Relaxed structures from a DFT study of these cases:
- C on O's site with added H near the interface of amorphous Al2O3 on amorphous InGa3Zn2O8
- C on O's site near the interface of amorphous Al2O3 on amorphous InGa3Zn2O8

They can include metastable forms and reference structures, such as a clean host or a free molecule. Learned potentials proposed many of the starting structures, and made any amorphous part.

A periodic cell (Al52CGa30In10O157Zn20, charge +2), relaxed in HSE06:
270
Lattice="11 0 0 0 11 0 0 0 25.3497" pbc="T T T"
Ga 8.286 3.973 0.21
O 7.844 9.404 0.196
O 5.477 7.166 0.345
O 0.257 9.923 0.281
In 2.496 3.905 0.386
Zn 7.483 0.337 0.675
Zn 3.569 0.701 0.71
Ga 5.506 5.274 0.914
Ga 3.423 7.347 0.939
Ga 9.558 9.129 0.919
O 8.88 5.556 1.045
O 3.65 5.477 1.079
O 1.512 7.743 1.143
O 5.834 3.274 1.174
In 10.948 6.223 1.237
O 8.995 2.928 1.557
O 2.975 2.341 1.673
Zn 10.931 2.898 1.679
O 0.335 1.017 1.751
O 3.266 10.133 1.756
Zn 1.422 9.709 1.899
O 8.967 10.583 2.116
O 6.266 0.421 2.209
O 0.699 4.521 2.338
O 9.854 7.833 2.306
Ga 6.064 2.176 2.608
O 5.976 5.628 2.718
Zn 8.243 6.477 2.691
O 3.96 7.824 2.695
O 7.186 8.084 2.938
Ga 10.271 0.401 3.149
Zn 8.72 3.773 3.227
Ga 5.605 7.373 3.405
Ga 2.837 2.06 3.46
Ga 3.855 9.921 3.462
In 7.276 10.062 3.459
O 0.374 9.875 3.609
O 4.658 2.622 3.83
O 7.332 2.563 3.869
Zn 4.784 4.662 3.87
O 0.913 6.771 3.854
Ga 10.684 8.121 3.95
Ga 1.246 4.859 4.065
O 2.904 0.401 4.156
O 8.679 5.345 4.244
Zn 2.774 7.162 4.196
O 10.026 1.887 4.268
O 5.421 9.699 4.392
O 1.76 2.991 4.573
O 3.088 5.26 4.586
O 8.653 10.728 4.896
O 2.951 8.919 4.967
Ga 8.305 1.587 5.135
Zn 1.625 10.374 5.138
O 5.162 7.205 5.199
Ga 5.433 2.521 5.551
O 5.905 4.309 5.592
O 10.004 8.072 5.622
O 0.495 4.743 5.794
O 6.584 1.146 5.883
Zn 10.72 2.926 5.871
Ga 4.542 8.818 5.988
In 7.837 5.02 6.145
O 8.726 2.901 6.461
In 2.417 3.879 6.496
Zn 4.779 5.829 6.464
Zn 10.772 6.409 6.571
In 9.151 9.633 6.674
O 4.053 2.458 6.769
O 0.743 10.325 6.791
O 4.481 10.442 7.009
O 7.116 9.239 7.197
Ga 6.274 10.858 7.154
O 9.198 5.77 7.434
O 1.004 2.524 7.461
O 1.257 7.155 7.568
O 3.487 5.15 7.69
O 6.348 5.979 7.653
O 4.234 8.045 7.774
Zn 1.579 0.632 7.921
O 8.956 0.319 7.979
Ga 0.944 8.86 7.951
O 6.207 1.17 8.522
Ga 4.497 1.923 8.471
In 8.158 2.23 8.454
O 10.143 9.008 8.55
Zn 2.851 6.73 8.671
In 6.236 7.834 8.712
Ga 3.897 9.792 8.725
Ga 5.705 4.878 9.044
O 3.208 0.786 9.068
Ga 0.467 2.705 9.249
O 7.305 3.991 9.185
Zn 8.958 5.116 9.201
O 2.144 9.479 9.174
O 0.35 0.842 9.579
O 9.762 3.228 9.559
O 4.644 3.396 9.576
O 5.503 9.592 9.673
Ga 9.752 10.879 9.653
Ga 9.558 7.936 9.941
O 1.723 3.842 10.031
O 4.982 6.318 9.98
O 7.836 7.362 9.953
Zn 6.606 0.056 10.231
O 10.126 6.254 10.396
O 8.321 0.963 10.459
O 2.124 6.928 10.649
Zn 2.169 0.377 10.824
Ga 3.356 3.605 10.831
O 9.848 9.491 11.003
O 5.13 0.938 11.192
In 0.78 5.383 11.235
In 9.095 2.591 11.672
Zn 7.91 6.342 11.697
Ga 4.533 6.491 11.77
O 2.992 9.916 11.787
Ga 2.189 8.291 11.884
O 10.968 3.503 12.092
O 3.574 4.92 12.076
C 4.992 1.67 12.17
O 8.207 4.474 12.152
O 3.95 2.424 12.271
Ga 0.922 1.7 12.432
O 6.177 6.904 12.443
O 10.183 1.059 12.84
Ga 9.915 9.162 12.826
O 3.644 7.619 12.99
O 8.523 7.94 12.986
O 0.648 8.308 13.013
Zn 4.276 9.701 13.174
O 0.726 5.592 13.313
Ga 6.804 8.154 13.629
Ga 6.198 2.046 13.683
O 8.019 2.172 13.676
Zn 4.098 4.143 13.762
O 6.158 9.957 13.806
O 6.047 3.866 13.927
Al 0.199 4.012 13.904
Al 7.901 4.168 13.858
O 1.329 2.618 13.978
Al 0.752 7.027 14.275
O 9.768 10.03 14.445
Ga 9.44 0.953 14.591
O 9.565 4.028 14.627
O 7.585 5.673 14.821
O 3.366 9.305 14.884
O 4.215 5.717 15.115
Al 3.789 7.53 15.075
O 5.826 7.574 15.166
O 5.484 1.377 15.271
O 2.114 6.813 15.316
O 10.365 7.236 15.314
Al 6.318 10.802 15.416
O 3.302 3.415 15.517
Al 5.931 5.69 15.609
Al 1.498 2.463 15.752
O 0.878 4.255 15.775
Al 8.836 6.46 15.821
Al 10.009 8.948 15.842
Al 2.247 10.243 15.78
O 7.972 0.306 15.863
O 10.544 1.877 15.904
Al 2.553 5.11 15.874
O 2.332 0.936 15.995
O 8.359 8.213 16.152
O 0.676 9.552 16.222
Al 4.753 2.713 16.288
Al 9.814 3.505 16.395
O 5.829 4.101 16.595
O 5.696 9.702 16.607
Al 6.683 8.166 16.761
O 8.138 2.797 16.952
O 9.039 5.119 16.978
O 4.016 7.652 17.099
O 6.775 6.332 17.2
Al 7.378 4.34 17.41
Al 7.979 1.123 17.472
O 2.87 10.126 17.496
O 2.618 5.235 17.633
O 1.601 2.548 17.746
Al 4.368 9.266 17.684
O 4.325 1.911 17.758
Al 2.702 1.041 17.976
Al 1.087 9.513 18.004
O 10.4 3.447 18.196
Al 2.916 6.86 18.248
O 6.582 0.538 18.38
O 9.441 0.769 18.425
Al 1.246 4.289 18.383
O 1.497 7.868 18.401
O 10.316 9.058 18.38
Al 10.977 1.776 18.496
O 6.882 8.473 18.512
O 0.99 0.216 18.576
O 0.19 5.693 18.634
Al 9.54 5.002 18.983
Al 7.313 6.774 18.953
O 7.609 4.652 19.122
O 9.046 6.791 19.117
Al 10.787 7.375 19.074
Al 5.194 1.427 19.274
O 4.671 9.399 19.402
Al 9.544 10.287 19.414
Al 6.446 9.905 19.611
O 3.4 0.812 19.708
O 3.617 6.711 19.864
O 1.957 4.221 20.098
O 6.094 6.31 20.13
O 0.534 1.917 20.222
O 6.045 2.77 20.193
O 8.072 10.185 20.277
Al 1.072 0.192 20.49
Al 6.258 4.552 20.519
O 2.055 9.687 20.507
O 5.71 0.332 20.671
O 9.885 4.678 20.713
O 0.184 7.435 20.794
Al 3.788 10.298 20.755
O 10.509 10.416 20.833
Al 3.025 5.419 20.879
Al 5.053 7.514 20.955
Al 1.363 3.008 21.262
O 6.342 8.758 21.251
O 4.458 4.509 21.408
Al 6.693 1.65 21.534
Al 1.728 8.161 21.537
Al 0.138 5.775 21.618
O 3.672 8.473 21.797
O 8.337 2.363 21.942
Al 7.7 9.649 21.922
O 7.248 4.841 22.035
O 1.93 6.29 21.951
Al 8.915 4.194 22.119
O 1.094 0.432 22.276
O 2.735 2.434 22.262
O 0.548 4.017 22.421
O 3.942 10.953 22.526
Al 4.218 3.284 22.64
Al 10.688 10.243 22.622
O 9.168 9.081 22.735
O 7.155 0.159 22.798
O 5.166 6.726 22.759
O 5.668 2.31 22.863
O 9.846 5.953 22.862
O 0.874 8.873 23.038
Al 2.535 0.839 23.08
Al 6.589 5.854 23.328
Al 4.257 8.108 23.433
Al 9.323 7.477 23.536
Al 5.449 10.971 23.496
Al 8.698 1.687 23.552
O 10.048 0.567 23.907
O 9.311 3.593 23.907
O 7.603 7.19 23.91
O 5.511 9.25 24.008
Al 0.071 3.997 24.08
O 4.109 3.509 24.387
O 2.946 8.051 24.576
O 2.138 0.565 24.727
O 6.618 4.685 24.724
Al 5.739 2.614 24.776
Al 1.098 8.429 24.776
O 7.547 1.983 24.875
O 5.171 0.888 24.973
O 0.932 5.192 25.011
O 10.317 7.738 24.977
Al 6.647 8.273 24.977
O 0.597 2.636 25.077
Al 0.441 0.783 25.259

A periodic cell (Al52CGa30In10O157Zn20, charge +3, net moment 1 μB), relaxed in HSE06:
270
Lattice="11 0 0 0 11 0 0 0 25.3497" pbc="T T T"
Ga 8.284 3.966 0.197
O 7.836 9.408 0.203
O 5.476 7.165 0.343
O 0.259 9.926 0.282
In 2.496 3.904 0.373
Zn 7.424 0.328 0.649
Zn 3.569 0.715 0.706
Ga 5.506 5.27 0.903
Ga 3.428 7.341 0.926
Ga 9.556 9.14 0.918
O 8.875 5.552 1.042
O 3.651 5.472 1.08
O 1.515 7.741 1.142
O 5.833 3.274 1.17
In 10.942 6.228 1.224
O 8.995 2.932 1.553
O 0.345 1.031 1.739
O 2.973 2.352 1.678
Zn 10.93 2.911 1.664
O 3.27 10.156 1.77
Zn 1.435 9.697 1.888
O 8.973 10.583 2.129
O 6.264 0.427 2.224
O 0.681 4.534 2.347
O 9.856 7.84 2.31
Ga 6.069 2.187 2.607
O 5.986 5.624 2.707
Zn 8.249 6.496 2.674
O 3.969 7.828 2.679
O 7.189 8.095 2.934
Ga 10.289 0.413 3.126
Zn 8.702 3.817 3.192
Ga 5.612 7.368 3.376
Ga 2.833 2.076 3.463
Ga 3.875 9.962 3.465
In 7.294 10.069 3.457
O 0.381 9.883 3.604
O 4.659 2.642 3.829
O 7.338 2.589 3.864
Zn 4.785 4.676 3.857
O 0.917 6.787 3.868
Ga 10.684 8.131 3.952
Ga 1.239 4.882 4.062
O 2.915 0.427 4.183
O 8.696 5.371 4.237
Zn 2.781 7.174 4.159
O 10.046 1.872 4.272
O 5.435 9.731 4.405
O 1.756 3.007 4.585
O 3.093 5.272 4.593
O 2.964 8.924 4.948
O 8.632 10.737 4.933
Ga 8.322 1.608 5.114
Zn 1.623 10.353 5.111
O 5.189 7.212 5.181
Ga 5.44 2.553 5.541
O 5.918 4.334 5.595
O 10.064 8.122 5.653
Zn 10.737 2.957 5.837
O 0.514 4.774 5.809
O 6.601 1.193 5.891
Ga 4.555 8.817 5.951
In 7.865 5.038 6.132
O 8.749 2.923 6.446
In 2.443 3.931 6.473
Zn 4.809 5.853 6.461
Zn 10.808 6.446 6.595
In 9.184 9.671 6.699
O 4.057 2.47 6.768
O 0.857 10.357 6.834
O 4.496 10.446 6.981
Ga 6.281 10.876 7.109
O 7.164 9.289 7.253
O 9.221 5.795 7.432
O 1.018 2.567 7.477
O 1.294 7.187 7.615
Zn 1.72 0.764 7.749
O 3.526 5.159 7.701
O 6.38 6 7.654
O 4.265 8.05 7.75
O 9.106 0.374 7.999
Ga 0.991 8.896 7.989
In 8.184 2.234 8.424
O 6.235 1.159 8.516
Ga 4.541 1.945 8.463
O 10.194 9.038 8.58
Zn 2.892 6.729 8.695
In 6.277 7.845 8.713
Ga 3.956 9.765 8.674
O 3.226 0.803 9.005
Ga 5.731 4.893 9.032
O 7.327 3.991 9.176
Zn 8.976 5.119 9.188
O 2.221 9.458 9.246
Ga 0.486 2.712 9.261
O 9.778 3.216 9.559
O 4.681 3.405 9.579
O 0.432 0.868 9.742
O 5.498 9.573 9.702
Ga 9.794 10.892 9.698
O 4.975 6.33 9.961
O 7.867 7.387 9.965
Ga 9.595 7.942 9.955
O 1.734 3.814 10.099
Zn 6.61 0.046 10.226
O 10.143 6.245 10.39
O 8.326 0.946 10.458
Zn 2.111 0.086 10.556
O 2.122 6.942 10.682
Ga 3.401 3.633 10.831
O 9.904 9.49 11.029
O 5.096 0.901 11.171
In 0.787 5.385 11.25
In 9.038 2.591 11.656
Zn 7.919 6.359 11.708
Ga 4.538 6.519 11.754
Ga 2.15 8.293 11.944
O 2.762 10.026 11.977
C 4.921 1.635 12.142
O 10.937 3.446 12.108
O 8.209 4.482 12.15
O 3.61 4.931 12.084
O 3.849 2.356 12.223
O 6.178 6.903 12.44
Ga 0.802 1.706 12.484
O 10.15 0.965 12.821
O 3.664 7.679 12.945
Ga 9.906 9.164 12.863
O 8.503 7.957 12.989
O 0.609 8.266 13.049
Zn 4.231 9.723 13.197
O 0.691 5.566 13.316
Ga 6.163 2.02 13.643
O 7.996 2.128 13.627
Ga 6.781 8.163 13.628
Zn 4.113 4.162 13.773
O 6.126 9.965 13.797
O 6.042 3.837 13.887
Al 0.182 3.996 13.937
Al 7.88 4.165 13.852
O 1.338 2.592 13.972
Al 0.717 6.993 14.307
O 9.763 10.011 14.492
Ga 9.402 0.913 14.61
O 9.536 3.985 14.625
O 7.57 5.667 14.818
O 3.362 9.29 14.907
O 4.22 5.721 15.119
Al 3.791 7.533 15.13
O 5.818 7.583 15.173
O 5.463 1.375 15.251
O 2.114 6.793 15.299
O 10.35 7.209 15.363
Al 6.288 10.801 15.413
O 3.301 3.411 15.504
Al 5.93 5.705 15.629
O 0.878 4.239 15.742
Al 1.496 2.449 15.763
Al 2.243 10.234 15.793
O 7.942 0.3 15.861
O 10.527 1.862 15.88
Al 2.553 5.098 15.87
Al 8.8 6.455 15.851
Al 10.011 8.93 15.904
O 2.332 0.927 15.995
O 8.346 8.214 16.162
O 0.685 9.535 16.233
Al 4.747 2.704 16.284
Al 9.772 3.47 16.4
O 5.822 4.098 16.581
O 5.679 9.702 16.611
Al 6.678 8.178 16.77
O 8.112 2.769 16.958
O 9.014 5.089 16.975
O 4.003 7.646 17.106
O 6.774 6.337 17.198
Al 7.361 4.314 17.42
Al 7.958 1.099 17.483
O 2.868 10.122 17.509
O 2.606 5.224 17.626
O 1.591 2.541 17.736
Al 4.362 9.261 17.699
O 4.319 1.908 17.757
Al 2.698 1.034 17.982
Al 1.093 9.505 18.017
O 10.384 3.426 18.188
Al 2.905 6.845 18.255
O 10.301 9.046 18.348
O 6.563 0.521 18.386
O 9.431 0.75 18.416
Al 1.24 4.277 18.391
O 1.486 7.853 18.397
Al 10.964 1.763 18.505
O 6.871 8.471 18.519
O 0.983 0.212 18.574
O 0.177 5.675 18.62
Al 9.527 4.988 18.98
Al 7.304 6.771 18.957
O 7.596 4.644 19.124
O 9.038 6.781 19.097
Al 10.779 7.357 19.063
Al 5.182 1.42 19.281
O 4.664 9.384 19.415
Al 9.536 10.269 19.409
Al 6.438 9.899 19.624
O 3.394 0.804 19.711
O 3.609 6.702 19.864
O 1.955 4.214 20.096
O 6.084 6.306 20.128
O 0.528 1.911 20.221
O 6.036 2.764 20.192
O 8.069 10.179 20.278
Al 1.067 0.185 20.488
Al 6.245 4.548 20.523
O 2.044 9.675 20.491
O 5.705 0.326 20.678
O 9.875 4.674 20.709
O 0.172 7.426 20.781
Al 3.776 10.284 20.763
O 10.507 10.399 20.822
Al 3.019 5.413 20.885
Al 5.047 7.513 20.953
Al 1.358 3.003 21.262
O 6.34 8.754 21.255
O 4.454 4.503 21.411
Al 6.691 1.645 21.531
Al 1.717 8.153 21.531
Al 0.129 5.771 21.616
O 3.664 8.476 21.791
O 8.332 2.36 21.937
O 1.92 6.29 21.948
Al 7.699 9.644 21.926
O 7.241 4.838 22.033
Al 8.905 4.187 22.115
O 1.09 0.42 22.271
O 2.728 2.428 22.26
O 0.544 4.018 22.415
O 3.934 10.948 22.528
Al 4.213 3.272 22.637
Al 10.682 10.236 22.617
O 9.166 9.078 22.735
O 7.162 0.159 22.801
O 5.158 6.728 22.756
O 5.66 2.29 22.862
O 9.844 5.95 22.864
O 0.868 8.865 23.033
Al 2.528 0.834 23.076
Al 6.583 5.856 23.323
Al 4.253 8.115 23.427
Al 8.692 1.675 23.545
Al 9.321 7.473 23.536
Al 5.448 10.977 23.488
O 10.048 0.563 23.902
O 9.309 3.591 23.901
O 7.599 7.19 23.908
O 5.511 9.254 24.003
Al 0.066 4.003 24.073
O 4.108 3.499 24.385
O 2.945 8.056 24.572
O 2.14 0.568 24.727
O 6.613 4.683 24.716
Al 5.741 2.614 24.772
Al 1.096 8.429 24.771
O 7.546 1.988 24.871
O 5.189 0.879 24.984
O 0.93 5.194 25.008
O 10.312 7.741 24.98
Al 6.643 8.274 24.972
O 0.598 2.641 25.068
Al 0.44 0.787 25.25

A periodic cell (Al52CGa30HIn10O157Zn20, charge -1), relaxed in r2SCAN:
271
Lattice="11 0 0 0 11 0 0 0 25.3497" pbc="T T T"
Ga 8.366 3.917 0.226
O 7.891 9.383 0.222
O 0.298 9.914 0.288
In 2.51 3.908 0.43
Zn 7.628 0.349 0.699
Zn 3.597 0.695 0.689
O 5.627 7.198 0.724
Ga 5.545 5.231 0.943
Ga 9.606 9.087 0.936
Ga 3.432 7.348 0.994
O 3.69 5.478 1.125
O 8.955 5.483 1.122
O 5.786 3.189 1.192
In 10.988 6.197 1.234
O 1.518 7.734 1.182
O 8.982 2.83 1.599
O 2.984 2.306 1.677
Zn 10.932 2.874 1.72
O 3.298 10.113 1.721
O 0.367 0.992 1.783
Zn 1.45 9.722 1.922
O 6.316 0.359 2.126
O 9.035 10.565 2.123
O 0.783 4.491 2.316
O 9.904 7.799 2.335
Ga 6.056 2.087 2.602
O 3.949 7.825 2.745
O 6.037 5.503 2.762
Zn 8.329 6.384 2.769
O 7.302 8.004 3.03
Ga 10.317 0.371 3.21
Ga 5.657 7.3 3.239
Zn 8.713 3.629 3.304
Ga 3.865 9.877 3.445
In 7.344 10.024 3.419
Ga 2.835 2.028 3.468
O 0.425 9.841 3.643
O 4.672 2.531 3.846
O 7.298 2.406 3.933
Zn 4.828 4.567 3.898
O 1.029 6.767 3.866
Ga 10.759 8.081 3.968
O 2.861 0.353 4.12
Ga 1.302 4.862 4.059
O 10.012 1.89 4.278
O 8.741 5.22 4.293
Zn 2.879 7.167 4.346
O 5.485 9.789 4.291
O 1.752 2.993 4.548
O 3.154 5.231 4.636
O 8.73 10.676 4.894
O 3.083 8.937 5.036
O 5.25 7.225 5.083
Ga 8.323 1.51 5.248
Zn 1.702 10.318 5.22
Ga 5.529 2.423 5.553
O 5.952 4.245 5.587
O 10.037 7.965 5.623
Zn 10.74 2.958 5.835
O 0.545 4.772 5.799
Ga 4.867 8.894 5.919
O 6.692 1.145 6.147
In 7.834 5.016 6.213
Zn 4.831 5.878 6.333
O 8.798 2.873 6.515
In 2.457 3.9 6.513
In 9.041 9.468 6.644
O 4.053 2.483 6.667
Zn 10.796 6.36 6.658
O 0.643 10.271 6.764
O 4.68 10.482 6.896
O 6.985 9.038 7.004
O 0.992 2.551 7.393
O 9.195 5.795 7.497
O 6.319 6.013 7.592
O 1.281 7.133 7.647
Ga 6.444 10.798 7.552
O 3.65 5.164 7.663
O 4.23 8.077 7.719
Zn 1.385 0.651 7.914
O 8.453 0.117 8.025
Ga 0.868 8.842 7.973
Ga 4.406 1.97 8.386
In 8.012 2.292 8.486
O 10.051 9 8.543
Ga 3.894 9.817 8.494
O 3.203 0.661 8.713
O 6.094 1.314 8.715
Zn 2.931 6.74 8.695
In 6.169 7.808 8.72
Ga 5.416 4.853 8.901
Ga 0.322 2.868 9.134
O 7.103 4.072 9.108
O 2.12 9.478 9.14
O 10.967 0.939 9.293
Zn 8.772 5.209 9.28
O 5.638 9.831 9.399
O 9.599 3.333 9.505
O 4.406 3.368 9.572
O 1.555 4.176 9.687
Ga 9.498 10.902 9.661
O 4.834 6.346 9.888
O 7.755 7.293 9.96
Ga 9.454 7.968 9.976
O 10.12 6.343 10.371
Zn 2.431 0.04 10.524
Zn 6.238 0.384 10.53
O 8.201 1.056 10.511
H 1.044 2.051 10.819
Ga 2.984 3.355 10.766
O 2.309 6.948 10.769
O 9.687 9.53 11.026
C 2.014 1.774 11.229
In 0.786 5.482 11.179
O 3.402 9.653 11.466
In 9.134 2.604 11.642
Zn 7.656 6.301 11.714
Ga 4.208 6.439 11.668
O 10.826 3.726 11.959
O 3.506 4.692 11.992
Ga 2.231 8.383 12.004
O 5.279 1.032 12.076
O 8.106 4.487 12.135
O 5.904 6.951 12.34
O 10.314 1.121 12.912
Ga 1.201 1.371 12.897
Ga 9.782 9.103 12.852
O 8.35 7.903 12.961
O 0.584 8.32 12.979
Zn 4.171 10.59 12.966
O 3.406 7.453 13.135
O 0.77 5.604 13.348
Ga 6.121 1.949 13.379
Ga 6.578 8.215 13.507
O 7.98 2.151 13.596
O 2.146 10.914 13.573
O 5.932 3.732 13.733
Al 0.058 4.032 13.668
Zn 4.042 4.21 13.732
Al 7.803 4.104 13.826
O 6.126 10.009 13.77
O 1.214 2.782 14.099
Al 0.748 7.051 14.279
O 9.667 10.017 14.447
Ga 9.438 0.972 14.586
O 9.541 4.051 14.599
O 7.483 5.608 14.802
Al 3.727 7.487 14.931
O 5.445 1.382 15.093
O 4.179 5.7 15.084
O 5.772 7.596 15.128
O 3.444 9.303 15.182
Al 2.06 10.448 15.236
O 10.327 7.273 15.271
Al 6.377 10.867 15.312
O 2.062 6.825 15.395
O 3.257 3.438 15.498
Al 5.868 5.769 15.647
Al 8.784 6.478 15.714
O 7.995 0.387 15.849
Al 1.436 2.515 15.858
Al 2.526 5.125 15.912
Al 9.969 8.975 15.916
O 10.514 1.895 15.954
O 2.283 0.969 16.075
O 8.302 8.202 16.114
O 0.688 9.634 16.061
Al 4.766 2.722 16.158
O 0.838 4.276 16.155
Al 9.862 3.589 16.4
O 5.826 4.12 16.514
O 5.777 9.801 16.556
Al 6.636 8.204 16.753
Al 4.123 9.351 16.846
O 8.135 2.875 16.946
O 9.025 5.192 16.941
O 4.104 7.636 17.065
O 6.721 6.367 17.199
Al 8.021 1.206 17.444
Al 7.36 4.415 17.378
O 4.363 1.946 17.658
O 2.692 5.29 17.657
O 2.912 10.207 17.657
O 1.598 2.535 17.833
Al 1.162 9.613 17.807
Al 2.731 1.04 17.937
O 10.264 9.106 18.148
O 10.351 3.468 18.243
Al 2.922 6.962 18.179
O 6.602 0.62 18.326
Al 1.228 4.342 18.256
O 1.473 7.955 18.267
O 9.414 0.804 18.468
O 6.927 8.538 18.482
O 0.941 0.203 18.612
Al 10.974 1.807 18.555
O 0.182 5.744 18.586
Al 7.322 6.832 18.948
Al 9.539 5.057 18.978
Al 10.818 7.436 18.983
O 7.584 4.774 19.101
O 9.062 6.865 19.125
Al 5.206 1.56 19.205
Al 6.455 10.066 19.395
Al 9.534 10.255 19.357
O 4.786 9.357 19.622
O 3.469 0.939 19.677
O 3.53 6.814 19.808
O 6.036 2.906 20.131
O 1.929 4.262 20.056
O 6.029 6.44 20.099
O 8.039 10.098 20.235
O 0.521 1.895 20.277
Al 1.054 0.155 20.495
Al 6.214 4.697 20.528
O 5.782 0.457 20.619
Al 4.975 7.835 20.632
O 2.174 9.745 20.596
O 9.866 4.707 20.7
O 0.266 7.492 20.701
Al 3.855 10.471 20.682
Al 3.003 5.484 20.816
O 10.507 10.332 20.796
Al 1.378 3.044 21.232
O 4.439 4.596 21.38
Al 6.646 1.807 21.481
Al 1.812 8.152 21.544
Al 0.134 5.821 21.561
O 6.325 8.607 21.587
O 1.893 6.255 21.947
O 3.678 8.234 21.89
Al 7.689 9.58 21.896
O 8.327 2.351 21.959
O 7.259 4.885 22.032
Al 8.938 4.209 22.148
O 2.76 2.45 22.243
O 1.091 0.4 22.291
O 0.511 3.99 22.407
O 3.995 10.937 22.488
Al 10.705 10.184 22.611
Al 4.201 3.394 22.659
O 9.175 9.063 22.73
O 7.184 0.118 22.841
O 5.698 2.464 22.837
O 9.867 6.034 22.796
O 0.899 8.835 23.046
Al 2.563 0.834 23.052
Al 6.649 5.782 23.443
O 5.074 6.401 23.418
Al 8.532 1.385 23.459
Al 4.299 7.929 23.484
Al 5.456 10.819 23.531
Al 9.326 7.481 23.561
O 10.02 0.487 23.89
O 9.318 3.748 23.933
O 7.651 7.127 24.039
Al 0.083 3.975 24.078
O 5.477 9.156 24.144
O 4.096 3.499 24.418
O 2.971 8.043 24.635
O 2.154 0.58 24.709
Al 5.753 2.604 24.764
O 6.696 4.59 24.817
Al 1.142 8.411 24.79
O 5.152 0.884 24.892
O 7.578 1.93 24.856
O 0.972 5.179 24.989
O 10.347 7.722 24.994
O 0.549 2.61 25.102
Al 6.669 8.215 25.08
Al 0.45 0.768 25.258
